Within DFT (r2SCAN), LaRu3Si2 (P6/mmm) is found to have a La 5d partial density of states at the Fermi level per eV per La atom of 0.41, a La 4f partial density of states at the Fermi level per eV per La atom of 0.039, a Ru 4d partial density of states at the Fermi level per eV per Ru atom of 0.21 and a Si 3p partial density of states at the Fermi level per eV per Si atom of 0.11.